Computed values

| compound | symmetry | system | theory | remark | isotropic ⁷³Ge hyperfine constant [MHz] | ⁷³Ge anisotropic hf coupling A_aniso (A∥ = A_iso + 2A_aniso) [MHz] |
|---|---|---|---|---|---|---|
| diamond-cubic germanium | Fd-3m | substitutional Ag dopant, at the measured lattice, charge -2, spin 1/2, about Cs symmetry, nucleus: Ge with 4 Ge at 2.45 to 2.46 Å, 6.09 Å from the atom with the most spin, mean of 2 alike | DD-PBE0 on HSE06 geometries | probably depends on the cell's size; sensitive to the k-mesh; the isotropic part lacks core polarization | -11.3 | -1.79 |